Within r²SCAN, Ni<sub>4</sub>AgAl<sub>5</sub> (P4/mmm) is found to have a volume of 12.6 Å³ per atom.

AuSn4Sb3 (Pmn21) was studied in HSE06, where its computed band gap equals 0.00 eV.

Within r²SCAN+D3(BJ), a neutral F interstitial in Ba2H3I (P-3m1) (24-atom cell, from the pure elements) (remark: doubtful: it includes the strain energy of another functional's geometry) is found to have a defect formation energy of -3.04 eV.

Within PET-MAD-S 1.6 (machine-learned potential), a neutral gallium-on-aluminum antisite in CaGa<sub>3</sub>Al (I4mm) (25-atom supercell, referenced to the pure elements) is found to have a defect formation energy of -0.28 eV.

Sr<sub>2</sub>AsCl (R-3m) was studied in LDA, where its bulk modulus equals 37 GPa.

Within r²SCAN, Y<sub>2</sub>Co<sub>3</sub>AlGe<sub>4</sub> (P-4m2) (remark: doubtful: the cells may be in different spin or electronic states, so their differences needn't come from the stated change) is found to have a density of states within about 0.4 eV of the Fermi level of 0.548 states/eV per atom, a spin polarisation near the Fermi level of -20.57 % and a largest spin moment on one atom of 1.265 μB.

A substitutional magnesium impurity at the aluminum site in Mn<sub>2</sub>AlB<sub>2</sub> MAB phase (site fraction 1/5) was studied in r²SCAN, where its lattice constant a equals 2.861 Å, its lattice constant b equals 11.16 Å, its lattice constant c equals 2.835 Å, its mean distance from the doped site to its 2 nearest neighbours equals 2.316 Å and its change in volume per atom equals 1.636 %.

Within HSE06, O substituting for Br (site 2 of 2) in RbK2SbBr6 (R3) (1 in 18) is found to have a computed widest gap near the Fermi level of 2.623 eV, a computed gap between filled and empty levels of 0.968 eV, a net spin moment of the cell of 1 μB and a largest spin moment on one atom of 0.189 μB.